- amorphous SiO₂ surface with an OH density of 4.1 nm⁻², reaction Ru(acac)2(CO)2 → Ru(acac)2(CO)* + CO (Ru(acac)2(CO)2 = bis(acetylacetonato)dicarbonylruthenium) at a full inhibitor layer of bis(dimethylamino)dimethylsilane (bound by SiMe2(NMe2)2 + H* → SiC4H12N* + C2H7N; 2.1 per nm²), less one molecule per cell,, 10 Pa gas pressure, 1.45 nm² cell: transition-state theory on optB88-vdW//r2SCAN+rVV10 (remark: not checked against measurements; an unconfirmed saddle; one patch of a glass that a learned potential made; the reference layer relaxed to a lower form; the slab has a lower form; with estimated vibrations) log10 of the rate constant of the reaction from the adsorbed state in s⁻¹ (250 °C) -12.1